Within HSE06, the (101) surface plane of SrHfV<sub>2</sub>O<sub>8</sub> [#12] (terminated by 2 O over 2 O and V, from the bulk band edges) is found to have an electron affinity (EA) of 3.88 eV.
The (001) surface plane of Mg<sub>2</sub>Cd<sub>3</sub>TeS<sub>4</sub> [#119] (terminated by a half-occupied layer of Te over Cd, from the bulk band edges) was studied in HSE06, where its electron affinity (EA) equals 4.85 eV.
Within r2SCAN, the (101) surface plane of potassium orthogermanate [#2] (terminated by K over K and 2 O, from the bulk band edges) is found to have an electron affinity (EA) of -0.73 eV.
Within HSE06, the (121) surface plane of La<sub>3</sub>VO<sub>5</sub>(OH)<sub>3</sub> [#11] (terminated by H (out of VO<sub>2</sub>H) over O (out of O<sub>2</sub>H), OH (out of O<sub>2</sub>H), 4 O, VO<sub>2</sub> (out of VO<sub>2</sub>H) and 3 La, from the bulk band edges) is found to have an electron affinity (EA) of 1.32 eV.
Within HSE06, the (10-10) surface plane of SrNbVO<sub>6</sub> [#143] (terminated by a half-occupied layer of SrO<sub>2</sub> over Nb, from the bulk band edges) is found to have an electron affinity (EA) of 3.61 eV.
Within HSE06, the (001) surface plane of CaAlTaO<sub>5</sub> [#15] (terminated by a half-occupied layer of CaAlO over O, from the bulk band edges) is found to have an electron affinity (EA) of 2.19 eV.
Within HSE06, the (100) surface plane of melilite-type Ca<sub>2</sub>CoSi<sub>2</sub>O<sub>7</sub> (terminated by O over Ca, from the bulk band edges) is found to have an electron affinity (EA) of 2.23 eV.
Within HSE06, the (110) surface plane of SrZnTeO<sub>5</sub> [#15] (terminated by SrO over Zn, from the bulk band edges) is found to have an electron affinity (EA) of 3.11 eV.
The (101) surface plane of MgSn<sub>2</sub>O<sub>3</sub> [#62] (terminated by Sn (out of SnO) over O (out of Sn<sub>2</sub>O), Sn, O, Mg, O, 2 Sn (out of Sn<sub>2</sub>O), O (out of SnO) and O, from the bulk band edges) was studied in r2SCAN, where its electron affinity (EA) equals 3.69 eV.
Within HSE06, the (01-12) surface plane of huntite-type holmium aluminum borate (terminated by O over HoBO (out of HoAlB<sub>2</sub>O<sub>2</sub>) and O, from the bulk band edges) (remark: 4f levels left out) is found to have an electron affinity (EA) of 0.93 eV.
The (130) surface plane of C<sub>10</sub>H<sub>8</sub>N<sub>6</sub>Se<sub>2</sub>Zn [#64] (terminated by H over H (out of HSe), C (out of C<sub>4</sub>H<sub>2</sub>N), C, CH (out of C<sub>4</sub>H<sub>2</sub>N), H, N, HSe, C<sub>3</sub>HN (out of C<sub>4</sub>H<sub>2</sub>N), N, C, C<sub>2</sub>H<sub>2</sub>N (out of C<sub>4</sub>H<sub>2</sub>N), H, N, Zn, N and HSe, from the bulk band edges) was studied in HSE06, where its electron affinity (EA) equals 2.92 eV.
Within r²SCAN+U, the (10-11) surface of 9R-BaMnO3 [R-3m] (ending in BaO over Ba, from the bulk band edges) is found to have an electron affinity (EA) of 1.59 eV.
The (1-11) surface plane of CdC<sub>12</sub>N<sub>2</sub>H<sub>10</sub>Br<sub>2</sub> [#2] (terminated by 2 H over CdC<sub>12</sub>N<sub>2</sub>H<sub>6</sub>Br<sub>2</sub>, from the bulk band edges) was studied in r²SCAN+rVV10, where its electron affinity (EA) equals 3.95 eV.
Within HSE06, the (105) surface plane of Ag<sub>3</sub>InAl<sub>2</sub>Se<sub>6</sub> [#82] (terminated by InSe over Se, from the bulk band edges) is found to have an electron affinity (EA) of 4.46 eV.
Within HSE06, the (100) surface of Ca5Al6O14 [Cmc21] (ending in CaAl2O4 over 2 O, from the bulk band edges) is found to have an electron affinity (EA) of 1.65 eV.
Within r2SCAN, the (31-1) surface of Ba2BiSbO6 [C2/m] (ending in O over O and O, from the bulk band edges) is found to have an electron affinity (EA) of 2.86 eV.
Within r2SCAN, the (011) surface of NaHSeO4 [P21/c] (ending in O over O and O, from the bulk band edges) is found to have an electron affinity (EA) of 3.68 eV.
The (011) surface plane of Ca<sub>4</sub>FeN<sub>4</sub> [#73] (terminated by N over a half-occupied layer of N, Ca, Fe, Ca, Ca, 2 N, 2 Ca and N, from the bulk band edges) was studied in HSE06, where its electron affinity (EA) equals 1.84 eV.
The (001) surface plane of InAsSe [#62] (terminated by Se over In, from the bulk band edges) was studied in HSE06, where its electron affinity (EA) equals 4.17 eV.
The (010) surface of GdP5 [P21/m] (ending in half a plane of GdP over P, from the bulk band edges) was studied in r2SCAN, where its electron affinity (EA) equals 4.41 eV.
Within r2SCAN, the (001) surface of Sr2Ag(AsO4)2 [C2/m] (ending in O over O and Sr, from the bulk band edges) is found to have an electron affinity (EA) of 5.30 eV.
Within r2SCAN, the (010) surface plane of lanthanum pentaphosphide [#11] (terminated by 2 P over P, from the bulk band edges) is found to have an electron affinity (EA) of 4.62 eV.
Within r²SCAN+U, the (20-1) surface plane of α-cobalt metavanadate (terminated by O over V, from the bulk band edges) is found to have an electron affinity (EA) of 6.33 eV.
The (111) surface plane of Ni<sub>3</sub>GeS<sub>4</sub> [#5] (terminated by 2 Ni over Ge, from the bulk band edges) was studied in HSE06, where its electron affinity (EA) equals 4.43 eV.
Within HSE06, the (100) surface plane of GaAlN<sub>2</sub> [#26] (terminated by AlN over GaN, from the bulk band edges) is found to have an electron affinity (EA) of 2.17 eV.
Within HSE06, the (001) surface plane of tetragonal double perovskite Sr<sub>2</sub>GaSbO<sub>6</sub> (terminated by Sr<sub>2</sub>O<sub>2</sub> over GaSbO<sub>4</sub>, from the bulk band edges) is found to have an electron affinity (EA) of 1.65 eV.
The (101) surface plane of magnesium tetraboride [#62] (terminated by 2 B over B, from the bulk band edges) was studied in r2SCAN, where its electron affinity (EA) equals 3.13 eV.
The (001) surface plane of BaCF [#12] (terminated by F over Ba, from the bulk band edges) was studied in HSE06, where its electron affinity (EA) equals 0.88 eV.
The (31-1) surface of Ca2Zr3O8 [C2/m] (ending in O over O and ZrO, from the bulk band edges) was studied in HSE06, where its electron affinity (EA) equals 2.11 eV.
Within HSE06, the (111) surface of half-Heusler NbRuSb [F-43m] (ending in Sb over Ru, from the bulk band edges) is found to have an electron affinity (EA) of 4.08 eV.
The (001) surface of Zn2MoO4(TeO3) [P21] (ending in ZnO over O, from the bulk band edges) was studied in HSE06, where its electron affinity (EA) equals 3.34 eV.
Within HSE06, the (001) surface plane of UV<sub>3</sub>O<sub>10</sub> [#2] (terminated by O over O, from the bulk band edges) is found to have an electron affinity (EA) of 6.55 eV.